We ran r²SCAN on PtPd9Bi2 in P4/mmm and found that its cell parameter a is 4.042 Å and its c-axis lattice parameter is 12.07 Å.
We ran TM on a silver-for-copper substitution in Pt7Cu2 in P-31m (substituted fraction x = 1/6) and found that its density of states within about 0.4 eV of the Fermi energy is 1.087 states/eV per atom.
When the (101) surface of Zr2Co2Cu in P4/mbm (12.2 Å film) is calculated with optB88-vdW, the calculated energy gap is 0.00 eV.
When a tungsten-for-yttrium substitution (17-fold site) in YSi3 in I4/mmm (substituted fraction x = 1/8) is calculated with HSEsol, the density of states within about 0.4 eV of the Fermi energy is 0.322 states/eV per atom.
When a selenium-for-nitrogen substitution (site 2 of 3) in Hf3Zr4N7 in R3 (substituted fraction x = 1/14) is calculated with PBEsol (remark: doubtful), the ΔE_sub is 4.39 eV.
We ran PBEsol on the (101) surface of CaCl2 in P42/mnm (6.9 Å film) and found that its surface energy per unit area is 0.30 J/m2.
When AlB2-type chromium diboride (11-20) (film 4.4 angstroms in thickness) is calculated with PBEsol, the E_vac − EF is 5.64 eV. As measured, CrB2 (P6/mmm) has a work function of 3.36 eV (thermionic constant term, thermionic emission).
When the (10-11) surface of Li2ZrF6 in P-31m (12.6 Å film) is calculated with r²SCAN, the E_vac − E_CBM is 3.18 eV.
We ran vdW-DF2 on a ruthenium-for-iridium substitution in TiTaIr2Co4 in P4mm (substituted fraction x = 1/8) and found that its density of states within about 0.4 eV of the Fermi energy is 1.055 states/eV per atom.
When SrPdIn3Ga in Cm is calculated with PBEsol, the cell volume per atom is 22.8 Å³/atom.
We ran LDA on Ag substituting for Ti in orthorhombic LaTiO3 in Pnma (1 in 8) (remark: doubtful: it includes the strain energy of another functional's geometry) and found that its ΔE_sub is 5.13 eV.
When a (100) slab of Fr2SnI4 (about 12 Å thick, orientation given in the ordered crystal's axes, with chlorine in place of the outermost iodine) is calculated with HSE06, the E_vac − E_CBM is 2.75 eV.
When WRh2 in Pnma is calculated with r²SCAN, the cell parameter a is 4.776 Å, the unit-cell parameter b is 4.354 Å, the c-axis lattice parameter is 8.275 Å, the volumetric mass density is 15.04 g cm⁻³, the nearest-neighbor distance averaged over all atoms is 2.669 Å and the shortest interatomic contact is 2.661 Å.
We ran SevenNet-0 (machine-learned potential) on the (010) surface of Zr2Ti3Ge4 in P21/c (10.3 Å film) and found that its surface energy per unit area is 1.83 J/m2.
We ran r2SCAN+D3(BJ)-ATM on Bi2Sb4Se3Te6 in Cm and found that its electron band mass is 0.10 m_e.
When Cs2KLi3Se3O12 in Imm2 is calculated with SCAN+rVV10 (remark: doubtful), the hole eff. mass (directional harmonic avg.) is 2.552 m_e.
When a europium-for-barium substitution in Ba2N2At in P-1 (substituted fraction x = 1/12) is calculated with r²SCAN, the density of states within about 0.4 eV of the Fermi energy is 0.381 states/eV per atom, the spin polarization around the Fermi energy is 22.73 %, the total spin magnetic moment of the cell is 5.398 μB and the largest atomic spin magnetic moment is 6.397 μB.
We ran r²SCAN on V2WSi3Ge3 in C2 and found that its cell volume per atom is 13.7 Å³/atom.
When Pb substituting for Zr in Zr2GaN in P63/mmc (1 in 16) is calculated with HSE06, the ΔE_sub is 4.02 eV.
We ran PBEsol on Cu2ZrSSeTe in P-1 and found that its calculated HOMO-LUMO energy gap ΔEHL is 0.025 eV.
When the (11-20) surface of LiTl2GaF6 in P-3m1 (8.8 Å film) is calculated with r²SCAN, the surface energy per unit area is 0.14 J/m2.
We ran HSE06 on a lutetium-for-yttrium substitution (next to 3 As and 3 Te) in Y8As3Te4Se in R-3m (substituted fraction x = 1/16) and found that its density of states within about 0.4 eV of the Fermi energy is 0.329 states/eV per atom.
When Rb2K2ZnP2 in R3m is calculated with LDA (remark: doubtful: it includes the strain energy of another functional's geometry), the alloy formation enthalpy from the R-3m parent compounds K4ZnP2 and Rb4ZnP2 is 5.959 meV/atom.
We ran PBEsol+DMFT on Pt substituting for Rh in RhCo7 in Fm-3m (1 in 4) and found that its maximum long-time d-shell magnetic moment in the paramagnetic phase is 1.016 μB and its highest instantaneous on-site magnetic moment of the d electrons is 1.708 μB.